Computed values

Task: estimate the r²SCAN+D3(BJ) result for PtVTiSe6 (Cm).
Answer: formation energy -0.82 eV per atom